Simulation summary

Compound, Symmetry, Theory, Bulk modulus [GPa]
Hf1 Pd1 Zn11, C2/m, r²SCAN, 114